[r2SCAN+rVV10] Sb6O13 [Cm], (001) surface (remark: may be polar): E_surf = 1.1 J m-2
[the Bethe-Salpeter equation (on r2SCAN's bands)] CaLi2O4Si [I-42m, #121]: lowest singlet exciton binding energy from the Bethe–Salpeter equation = 1.155 eV, energy of the first bright exciton relative to the lowest singlet exciton = 124 meV, energy spacing from the lowest singlet exciton (S1) to the first nondark one = 124 meV, total oscillator strength f_tot of the first bright exciton = 1.06 per nm³, f_osc (first bright exciton, optimal polarization) = 1.6 per nm³, singlet–triplet energy gap ΔEST = 267.1 meV
[r²SCAN] As4CoNi [P2/m, #10]: bulk modulus B0 = 133 GPa
[r²SCAN] C2Ta2Ti [C2/c, #15]: crystallographic density Dx = 11.37 g/cm³, energy relative to competing phases = 121 meV atom⁻¹, cohesive energy = 7.90 eV atom⁻¹, density of states at the Fermi level = 0.55 per eV per atom
[r2SCAN+rVV10] SbSe2 [C2/m, #12]: bulk modulus B0 = 29 GPa
[HSE06+D3] ordered Hg0.2Cd0.8S [R3m, #160]: calculated energy gap = 1.6 eV
[r2SCAN+DMFT on the frontier bands at 600 K] ZnMo2O4 [Fd-3m]: instantaneous local magnetic moment along one axis from DMFT on the frontier bands = 2.9 μB
[r²SCAN] HP-AgErSn: shear modulus of elasticity = 44 GPa, elastic modulus (E) = 112 GPa